DFT results

transition-state theory on rev-vdW-DF2//r2SCAN+rVV10 gives the reaction O-H* + WF6 → O-WF5* + HF at a full inhibitor layer of acetic acid (bound by AcOH + OH* → C2H3O2* + H2O; 3.4 per nm²), less one molecule per cell, on amorphous SiO2 with 4.1 OH per nm² (1.45 nm² cell, gas at 10 Pa) (remark: not checked against measurements; one patch of a glass that a learned potential made; the slab has a lower form; with estimated vibrations) a Arrhenius activation energy of the reaction from the adsorbed state (400 °C) of 0.78 eV, a log10 of the rate constant of the reaction from the adsorbed state in s⁻¹ (400 °C) of 6.1, a log10 of the reverse rate constant in s⁻¹ (400 °C) of 6.2 and a log10 of the reaction probability per collision (400 °C) of -8.6.